Computed values

r2SCAN gives AlRhLu (#62) a plasma frequency ω_p of 3.9 eV, a root-mean-square Fermi velocity of 0.45 ×10⁶ m/s, a Fermi-level density of states g(E_F) summed over spin of 0.51 per eV per atom, a λ_ep of 0.49, a transport electron-phonon coupling constant of 0.50 and a median phonon energy weighted by α_tr²F(ω)/ω of 12 meV. r2SCAN predicts that dihafnium sulfide (#164) has a plasma frequency along the a axis of 3.0 eV and a c-axis plasma frequency of 4.3 eV. r2SCAN predicts that Pt2Sn3 (P63/mmc) has a plasma frequency ω_p of 5.7 eV, a root-mean-square Fermi velocity of 0.94 ×10⁶ m/s, a Fermi-level density of states g(E_F) summed over spin of 0.30 per eV per atom, a λ_ep of 0.42, a transport electron-phonon coupling constant of 0.41 and a median phonon energy weighted by α_tr²F(ω)/ω of 8.7 meV. PBEsol+SOC predicts that NiAs-type scandium monotelluride has a plasma frequency ω_p of 3.2 eV, a root-mean-square Fermi velocity of 0.35 ×10⁶ m/s, a Fermi-level density of states g(E_F) summed over spin of 0.80 per eV per atom, a λ_ep of 0.37, a transport electron-phonon coupling constant of 0.42 and a median phonon energy weighted by α_tr²F(ω)/ω of 13 meV.